gas-phase dissociative electron attachment e⁻ + GaMe2(CH2SiMe3) → GaMe(CH2SiMe3) + CH3⁻
functional: ωB97M-V//ωB97X-D3(BJ)
remark: not checked against measurements
thermodynamic energy threshold E_thr at 0 K: 3.20 eV

HfCl₄ on H-terminated 4H-SiC(0001̄), all top-layer C dangling bonds capped by H, molecular adsorption, coverage 1.02 nm⁻²
functional: RPA@PBEsol//r2SCAN+rVV10
remark: not checked against measurements
energy of adsorption, negative when adsorption is favorable: -0.30 eV

reaction Ti(N(CH3)2)3* → Ti(N(CH3)2)2* + N(CH3)2* on Si-terminated TiSi(210) (axes b < c < a)
functional: optB88-vdW//rev-vdW-DF2
remark: the same calculation in rev-vdW-DF2 missed its lab check
reaction barrier measured from the adsorbed reactant: 0.92 eV

magnesia, V_Mg, charge -1, spin 1/2, about C4v symmetry, nucleus: Mg with 6 O at 2.02 to 2.15 Å, 2.15 Å from the atom with the most spin, mean of 4 alike
functional: hybrid DFT (HSE06)
remark: HSE06, which gave the structure, may spread the hole too far
²⁵Mg NQCC: 3.82 MHz
electric field gradient asymmetry parameter: 0.84
∫(ρ↑ − ρ↓) dV over the atom's Voronoi cell: -0.005 electrons
N_s↑ − N_s↓ in the atom's PAW sphere: -0.001 electrons
N_p↑ − N_p↓ in the atom's PAW sphere: -0.001 electrons
N_d↑ − N_d↓ in the atom's PAW sphere: -0.001 electrons

gas-phase dissociative electron attachment e⁻ + Cu(hfac)(vtms) → Cu(vtms)⁻ (as loosely held pieces) + hfac, hfac: hexafluoroacetylacetonato, vtms: vinyltrimethylsilane
functional: PBE0-D3(BJ)//ωB97X-D3(BJ)
remark: not checked against measurements
thermodynamic energy threshold E_thr at 0 K: 4.14 eV

gaseous YF3⁻, doublet, anion of: yttrium trifluoride
functional: ωB97X-D3(BJ)
ZPVE: 0.120 eV

a-InGaZnO₄ model prepared by cooling at 270 K/ps, Ga atom (neighbours O at 1.85, 1.89, 1.95 and 2.03 Å; H at 1.74 Å; nearest metal Ga at 2.88 Å; 1.74 Å from the defect) at an O vacancy holding two H (charge 0; as two H on metals; the missing O was bonded to 2 In and 2 Ga; nearest metals Ga at 1.8 Å, In at 2.1 Å, Ga at 2.4 Å, In at 2.5 Å and In at 3.6 Å)
functional: r2SCAN ΔSCF
remark: not checked against measurements; a learned potential made the glass
ΔBE(Ga 2p) relative to the Ga mean in the defect-free film: 0.17 eV

step RuO(L)* → Ru(L)* + O* on Ru(101̄1) (L = N,N'-dimethylacetamidinate), Me-amd: N,N'-dimethylacetamidinate
functional: r2SCAN+rVV10//rev-vdW-DF2
remark: the same calculation in rev-vdW-DF2 missed its lab check
reaction barrier measured from the adsorbed reactant: 0.35 eV

Pca2₁ Hf₀.₅Zr₀.₅O₂ with 6.25% Sc on cation sites, compensated by vacancies on 1.56% of O sites, epitaxially strained to the (001) plane of the polar phase at +1% biaxial strain, in its own lowest-energy orientation, single Hf₁₅Zr₁₅Sc₂O₆₃ SQS
functional: r2SCAN+rVV10
remark: not checked against measurements
film energy relative to the polar orthorhombic phase (Pca2_1) film: -5.6 meV per formula unit

freestanding HfO₂ membrane with (111) faces and 5 cation layers, derived from the polar oIII polymorph (Pca2_1), c-axis polarization, 1 H₂O added to each side of the slab, in-plane cell area 45 Å²
functional: PBEsol on r2SCAN+rVV10 geometries
remark: not checked against measurements; includes the effect of the field from its faces' net charge
surface excess energy per unit area relative to the parent crystal and gaseous H₂O at 0 K, averaged over both sides: 0.844 J/m^2
total energy referenced to the bulk monoclinic (P21/c) crystal and isolated H₂O molecules at T = 0 K: 296.7 meV per cation

CH3NC(CH3)NCH2 adsorbed on Ni/Si-terminated NiSi(111)
functional: optB88-vdW//rev-vdW-DF2
remark: the same calculation in rev-vdW-DF2 missed its lab check on binding energies
free energy of adsorption with harmonic vibrational contributions at 200 °C and 10 Pa: -1.69 eV
free energy of adsorption with harmonic vibrational contributions at 300 °C and 10 Pa: -1.37 eV
free energy of adsorption with harmonic vibrational contributions at 400 °C and 10 Pa: -1.05 eV

Rh(111) with an adsorbed Me-amd layer, 1.01 nm² cell, Me-amd: N,N'-dimethylacetamidinate
functional: rev-vdW-DF2
remark: not checked against measurements; the surface itself rearranges; at best metastable in rev-vdW-DF2; a forced packing, past saturation
mean formation energy per adsorbate at 5.0 per nm², referenced to CH₄(g), NH₃(g) and H₂(g): 4.95 eV

gas-phase reaction Ir(C5Me5)(CO)2 → Ir(CO)2 + C5Me5
functional: a collision-limit estimate on CCSD(T)//PBE0-D3(BJ)
remark: not checked against measurements; spin-orbit coupling is treated only roughly
log10 of an upper bound on the high-pressure rate constant in s⁻¹ at 200 °C: -24.1
log10 of an upper bound on the high-pressure rate constant in s⁻¹ at 300 °C: -16.4
log10 of an upper bound on the high-pressure rate constant in s⁻¹ at 400 °C: -11.0

wz-GaN with a cation-site Y concentration of 4.17%, no applied stress, one quasirandom Ga₄₆Y₂N₄₈ supercell, lowest-energy route found for polarity inversion of 48 f.u., path unconstrained
functional: r2SCAN+rVV10
remark: not checked against measurements
switching barrier E_b: 112.3 meV per formula unit

CF₃C(O)₂CHC(O)O* → CF₃C(O)O* + CHC(O)O* on Cu(111)
functional: optB88-vdW//rev-vdW-DF2
remark: not checked against measurements
ΔE_r (each adsorbed species calculated separately): -0.34 eV

zinc blende Al0.67Sc0.33N with Ca on 6.25% of the cation sites and compensating vacancies on 2.08% of the N sites, stress-free, one quasi-random Al29Sc16Ca3N47 cell
functional: r2SCAN+rVV10
volume per cation: 24.13 Å^3